Q: What does PBEsol ΔSCF on r²SCAN+rVV10 geometries give for a surface O atom (bonded to H and Hf, and to Ga of the adsorbate; level with the adsorbate-free surface's top heavy atom) beside the adsorbed product of the step O-H* + GaMe3 → O-GaMe2* + CH4 on hydroxylated (-111) facet of m-HfO2 bearing 2.3 terminal and 2.3 bridging OH groups plus 2.3 adsorbed H2O per nm² (coverage 0.76 per nm²) (remark: its lab check passed, but had no case like this; the product may have lower forms)?
A: The O 1s core-level binding energy (CLBE, from the surface's pre-adsorption vacuum level, aligned to one measured peak) is 536.42 eV and the ΔEB(O 1s) relative to the substrate line is 1.53 eV.

Task: estimate the PBEsol ΔSCF on r²SCAN+rVV10 geometries result for a surface O atom (bonded to H and Si, and to Hf of the adsorbate; donating an H bond to O; level with the adsorbate-free surface's top heavy atom) beside the adsorbed product of the step O-HfCl3* + H → O-HfCl2* + HCl (earlier: HfCl4 binds at O-H and loses Cl as HCl) on SiO2(101) (α-cristobalite, single SiOH: 4.9 nm⁻²) (coverage 0.61 per nm²) (remark: its lab check passed, but had no case like this; the product may have lower forms).
Answer: O 1s core-level binding energy (CLBE, from the surface's pre-adsorption vacuum level, aligned to one measured peak) 539.29 eV and ΔEB(O 1s) relative to the substrate line 1.35 eV